Computed values

formula  space group  case  functional  shortest bond length of Mo at the dislocation core [Å]  Löwdin charge on Mo at the dislocation core [e]  core-centre distance of the minimum-energy site [Å]  excess Voronoi cell volume at its preferred segregation site in the solute-free core [%]
iridium (Ir)  Fm-3m  Mo_Ir at the 60° 1/2⟨110⟩ dislocation, b = 1/2⟨110⟩, line direction ⟨110⟩, slip plane (111), defect spacing of 8.1 Å along the line  GGA-PBEsol  2.66  0.19  4.7  4.3